Within rVV10, a 2D sheet of LiScI$_{4}$ [C2/m] (N = 2 layers) (remark: doubtful) is found to have an electron effective mass of 0.81 m_e.